Computed values

[PET-OMat-S (machine-learned potential)] In7Ag (P-6m2): E_f = 0.03 eV/atom
[DFT-PBEsol] TaNi5 (C2/m): E_f = -0.25 eV/atom
[OFR2] Fr2MoAgBr6 (Fm-3m), Rb_Fr, 1 in 8 (remark: doubtful: it includes the strain energy of another functional's geometry): substitutional energy = 0.15 eV
[DFT-r2SCAN] La2AsSe (C2/c): E_f = -2.11 eV/atom